Simulation summary

## TiPtRu2 (P21/m)
DFT (PBEsol) results
calculated energy gap: 0.00 eV

## Al$_{3}$In$_{4}$N$_{4}$P$_{3}$ (Imm2, no. 44)
rev-vdW-DF2 results
near-Fermi-level density of states (DOS, window half-width ≈ 0.4 eV): 0.070 states/eV per atom

## MgCd$_{2}$SSe$_{2}$ (Cmc2$_{1}$, no. 36)
AM05 results
hole effective mass (harmonic mean over directions): 0.409 m_e

## CoPtNi$_{2}$Al$_{4}$ (P4mm, no. 99)
DFT (PBEsol) results
elastic stiffness c44: 118.5 GPa
isotropic Poisson ratio (VRH): 0.338
polycrystalline P-wave velocity: 5.790 km/s
S-wave velocity of the polycrystalline material: 2.863 km/s
Debye temperature from elastic constants: 414.8 K

## Li$_{3}$AsO$_{4}$ (P$\bar{4}$3n, no. 218), +3% equibiaxial strain in (001)
PBE0-1/3 results
optical absorption threshold at 10 per micron: 8.240 eV
reflectance R at λ = 589 nm: 5.201 %
refractive index n (λ = 589 nm): 1.591
k at 589 nm: 0.000
refractive index n (λ = 193 nm): 1.738
k at 193 nm: 0.000

## VPt$_{8}$ (I4/mmm, no. 139)
r2SCAN meta-GGA results
formation enthalpy: -0.30 eV/atom

## TaMo$_{3}$O$_{8}$ (R$\bar{3}$, no. 148)
DFT (PBEsol) results
formation enthalpy: -1.93 eV/atom

## CsCl-type BaO (Pm$\bar{3}$m, no. 221)
WC results
electron band mass: 0.46 m_e
experiment: BaO (phase not stated): electron mass = 0.59 m_e (600 K, Hall mobility)